{"compound": "gas-phase dissociative electron attachment e⁻ + B(allyl)Cl2 → B(allyl)Cl⁻ + Cl", "method": "B2GP-PLYP-D3(BJ)//ωB97X-D3(BJ)", "remark": "not checked against measurements", "thermodynamic threshold (T = 0 K) [eV]": 3.05}
{"compound": "the gas-phase dissociative ionization e⁻ + CH2SH → CH2⁺ + SH + 2 e⁻", "system": "parent molecule: sulfanylmethyl radical", "method": "ωB97M-V//ωB97X-D3(BJ)", "remark": "not checked against measurements", "thermodynamic threshold (T = 0 K) [eV]": 14.14}
{"compound": "gas-phase dissociative electron attachment e⁻ + RhCp(CO)(NCMe) → RhCp(CO)⁻ + MeCN", "system": "NCMe: acetonitrile", "method": "PBE0-D3(BJ)//ωB97X-D3(BJ)", "remark": "not checked against measurements", "thermodynamic threshold (T = 0 K) [eV]": -0.10}
{"compound": "gas-phase EI fragmentation WSF₃ + e⁻ → [WSF₂]⁺ + F + 2e⁻", "method": "r²SCAN-D4//ωB97X-D3(BJ)", "remark": "not checked against measurements", "thermodynamic threshold (T = 0 K) [eV]": 13.75}
{"compound": "gas-phase ion-pair formation e⁻ + Ir(Me-amd)(CO)2 → Ir(CO)2⁻ + Me-amd⁺ (rearranged) + e⁻", "system": "Me-amd: N,N'-dimethylacetamidinato", "method": "r²SCAN-D4//ωB97X-D3(BJ)", "remark": "not checked against measurements", "thermodynamic threshold (T = 0 K) [eV]": 10.35}
{"compound": "gas-phase dissociative ionization e⁻ + Al(iBu)Cl2 → AlCl2 + iBu⁺ (rearranged) + 2 e⁻", "method": "CCSD(T)//ωB97X-D3(BJ)", "remark": "not checked against measurements", "thermodynamic threshold (T = 0 K) [eV]": 10.03}
{"compound": "the gas-phase dissociative ionization e⁻ + FeBr2(CO) → FeBr(CO) + Br⁺ + 2 e⁻", "method": "r²SCAN-D4//ωB97X-D3(BJ)", "remark": "not checked against measurements", "thermodynamic threshold (T = 0 K) [eV]": 14.61}
{"compound": "gas-phase DEA reaction RuF(NH₂) + e⁻ → Ru(NH₂)⁻ + F", "method": "r²SCAN-D4//ωB97X-D3(BJ)", "remark": "not checked against measurements; a ground state's spin is unsure", "thermodynamic threshold (T = 0 K) [eV]": 4.33}
{"compound": "gas-phase EI fragmentation TiH₂F + e⁻ → [TiH₂]⁺ (rearrangement ion) + F + 2e⁻", "method": "ωB97M-V//ωB97X-D3(BJ)", "remark": "not checked against measurements; unsure, as CCSD(T) disagrees; an electronic state is unsure", "thermodynamic threshold (T = 0 K) [eV]": 13.15}
{"compound": "the gas-phase ion-pair formation e⁻ + IrClBr2 → IrClBr⁺ + Br⁻ + e⁻", "method": "r²SCAN-D4//ωB97X-D3(BJ)", "remark": "not checked against measurements; a ground state's spin is unsure", "thermodynamic threshold (T = 0 K) [eV]": 8.52}
{"compound": "PH₂PH + H⁺ + 2e⁻ channel in the electron ionization of gas-phase P₂H₄", "system": "parent molecule: diphosphane", "method": "B2GP-PLYP-D3(BJ)//ωB97X-D3(BJ)", "remark": "not checked against measurements", "thermodynamic threshold (T = 0 K) [eV]": 16.81}
{"compound": "the gas-phase dissociative ionization e⁻ + GaCl3(PH3) → GaCl3 + PH3⁺ + 2 e⁻", "method": "r²SCAN-D4//ωB97X-D3(BJ)", "remark": "not checked against measurements", "thermodynamic threshold (T = 0 K) [eV]": 10.40}
{"compound": "gas-phase dissociative electron attachment e⁻ + FeCpEt(CO) → FeEt(CO) + Cp⁻", "method": "B2GP-PLYP-D3(BJ)//ωB97X-D3(BJ)", "remark": "not checked against measurements; a ground state's spin is unsure; spin-contaminated", "thermodynamic threshold (T = 0 K) [eV]": 1.77}
{"compound": "gas-phase ion-pair formation e⁻ + AlMe2(iPr) → AlMe(iPr)⁺ + CH3⁻ + e⁻", "method": "r²SCAN-D4//ωB97X-D3(BJ)", "remark": "not checked against measurements", "thermodynamic threshold (T = 0 K) [eV]": 9.52}
{"compound": "gas-phase dissociative ionization e⁻ + GeMe3(NEtMe) → GeMe2(NEtMe) + CH3⁺ + 2 e⁻", "method": "r²SCAN-D4//ωB97X-D3(BJ)", "remark": "not checked against measurements", "thermodynamic threshold (T = 0 K) [eV]": 13.10}
{"compound": "gas-phase dissociative electron attachment e⁻ + GaMe(NMe2)2 → Ga(NMe2)2 + CH3⁻", "method": "PBE0-D3(BJ)//ωB97X-D3(BJ)", "remark": "not checked against measurements", "thermodynamic threshold (T = 0 K) [eV]": 3.25}